Calculated properties

- langasite-type NbAl3Sr3Si2O14, temperature: 300, mass of: Sr, mass: 40.1: Boltzmann equation in the hybrid HSE06, with Sr's mass set to 40.1 relative coherence contribution to the lattice thermal conductivity at 300 K (BTE, HSE06, mass of one element modified) 24.01 %, 4ph share of the total scattering rate of heat-carrying phonons at 300 K (HSE06 phonon BTE, mass substitution on one element) 13.1 %, phonon mean free path at 50% cumulative lattice thermal conductivity at 300 K (BTE, HSE06, one element's mass changed) 7.7 nm, lattice thermal conductivity along the a axis at 300 K from the Boltzmann transport equation using HSE06, with the mass of one element altered 2.51 W/mK, lattice thermal conductivity along the b axis at 300 K from the Boltzmann transport equation in HSE06 with the atomic mass of one element changed 2.51 W/mK, lattice thermal conductivity along the c axis at 300 K (BTE, HSE06) with the atomic mass of one element altered 3.47 W/mK